We ran HSE06 on kesterite-type SnZnCu2S4 and found that its lattice constant a is 5.448 Å, its lattice constant c is 10.87 Å, its density is 4.524 g/cm³, its mean distance to the nearest neighbour is 2.343 Å, its shortest distance from S to its first shell of neighbours is 2.329 Å and its longest distance from S to its first shell of neighbours is 2.416 Å. In experiments on it, a = 5.43, c = 10.845 Å (kesterite, 300 K) and the density is 4.56 g/cm³ (kesterite).
When ordered W0.0625Mo0.9375 [Pm-3m] is calculated with PBEsol, the density of states within about 0.4 eV of the Fermi level is 0.642 states/eV per atom.
When CuPbO2 [Cmmm] is calculated with PBEsol, the density is 9.187 g/cm³, the mean distance to the nearest neighbour is 2.099 Å, the lattice constant a is 5.557 Å, the lattice constant b is 11.31 Å, the lattice constant c is 3.482 Å and the mean distance from the Pb site to its 8 nearest neighbours is 2.664 Å.
When YNaTlCsCl6 [F-43m] is calculated with r2SCAN (remark: doubtful), the hole mass (harmonic mean over directions) is 1.797 m_e.
We ran GLLB-SC on Zn4Hg2S3Se3 [P3m1] and found that its hole mass (harmonic mean over directions) is 0.286 m_e.
We ran PBEsol on FeMoV2 [Fm-3m] and found that its volume is 12.6 Å³/atom.
When Cu2AgO4 [Imma] (-1% (010) biaxial strain) is calculated with PBEsol, the density of states within about 0.4 eV of the Fermi level is 0.465 states/eV per atom, the energy relative to the unstrained cell is 1.306 meV/atom and the mean in-plane stress, positive in tension is -1.321 GPa.
When C8H8Br4 [P21/c] (+2.25% (001) biaxial strain) is calculated with LDA, the calculated band gap is 3.34 eV.
We ran LDA on MoW2Se6 [P-6m2] (pressurized to 1 GPa) and found that its calculated smallest direct gap is 1.295 eV.
We ran PBEsol on Sn3Ag2Ba [P6/mmm] and found that its volume is 26.1 Å³/atom.
We ran r2SCAN-L on PdAl2 [Fm-3m] (-1.5% biaxial strain in the (110) plane, other dimensions held) and found that its density of states within about 0.2 eV of the Fermi level is 0.383 states/eV per atom, its mean Fermi velocity is 10.54 10⁵ m/s, its energy relative to the unstrained cell is 6.502 meV/atom and its mean in-plane stress, positive in tension is -4.075 GPa.
We ran r2SCAN on Ni3O4 [Cmmm] (-1.5% (001) biaxial strain) and found that its calculated band gap is 0.00 eV.